DFT results

According to SG4, orthorhombic Ir3La4Zn (Pmm2) has a mean atomic volume of 23.7 A^3/atom.
According to WC, tetragonal CuMnP2Y (I-4m2) (remark: not the ground state) has a mean atomic volume of 14.5 A^3/atom.
At the PET-OMat-S (machine-learned potential) level, monoclinic Co2Nb3Si4W (C2) shows a mean atomic volume of 14.0 A^3/atom.
At the r²SCAN level, rhombohedral Co4Cu (R-3m) shows a mean atomic volume of 10.9 A^3/atom.
At the PBEsol level, orthorhombic InO7ScSi2 (Imma) ((001) in-plane biaxial strain of -1%) shows a mean atomic volume of 9.2 A^3/atom.
According to PBEsol, YAuOS (Cmme) (+1% biaxial strain in the (001) plane) has a mean atomic volume of 17.2 A^3/atom.
At the HSE06 level, pyrochlore La2O7Sn2 (uniaxially strained by -1.5% along [110]) shows a mean atomic volume of 13.8 A^3/atom.
At the r²SCAN level, monoclinic Ca5Pt4 (C2/m) ((001) in-plane biaxial strain of +1.5%) shows a mean atomic volume of 24.3 A^3/atom.